DFT results

Sc4Ni8Pt8ZnAu3 (Fmm2) by HSE06 => electronic density of states near the Fermi level (within about 0.4 eV) 0.425 states/eV per atom